According to r²SCAN, germanium (P6$_{3}$/mmc) (hexagonal-diamond structure, in tension along [10-10], other stresses relaxed) has an interatomic distance for the most elongated Ge–Ge neighbor pair under 0% tensile strain of 2.455 angstrom, an interatomic distance for the most elongated Ge–Ge neighbor pair under 1% tensile strain of 2.467 angstrom, an interatomic distance for the most elongated Ge–Ge neighbor pair under 2.5% tensile strain of 2.488 angstrom, an interatomic distance for the most elongated Ge–Ge neighbor pair under 5% tensile strain of 2.522 angstrom, an interatomic distance for the most elongated Ge–Ge neighbor pair under 7.5% tensile strain of 2.561 angstrom and an interatomic distance for the most elongated Ge–Ge neighbor pair under 10% tensile strain of 2.603 angstrom.